Calculated properties

hydroxylated α-Al2O3(0001), with 15.3 bridging OH per nm², band of the Si-O stretch of O bonded to two Al and Si (one mode per cell) at the reacting site after the step O-H* + Si(nPr)Cl3 → O-Si(nPr)Cl2* + HCl, 1.4 nm² cell by GGA-PBEsol (remark: not checked against measurements; the product may have lower forms) => infrared intensity (per cell, field normal to the surface) 120 km/mol